We ran HSE06 on the Bi–vacancy pair (E center) (VSi–BiSi) in c-silicon (charge +1, spin 1, about Cs symmetry, nucleus: Si with 3 Si at 2.34 to 2.36 Å and 1 Bi at 2.74 Å, 4.5 Å from the atom with the most spin, mean of 2 alike) (remark: the ground state is unsure; the isotropic part lacks core polarization) and found that its isotropic part of the ²⁹Si hyperfine tensor is -29.0 MHz and its anisotropic part b of the silicon-29 hyperfine interaction (where A∥ = a + 2b) is -7.14 MHz.
When Sc on the Si site complexed with F on the C site (ScSi–FC) in 4H-silicon carbide (4H polytype, charge -1, spin 1/2, on the hexagonal site of Si and the quasi-cubic site of C, about Cs symmetry, nucleus: Si with 3 C at 1.87 to 1.94 Å, 2.84 Å from the atom with the most spin, mean of 2 alike) is calculated with HSE06 (remark: the isotropic part lacks core polarization), the isotropic part of the ²⁹Si hyperfine tensor is -249 MHz and the anisotropic part b of the silicon-29 hyperfine interaction (where A∥ = a + 2b) is -26.4 MHz.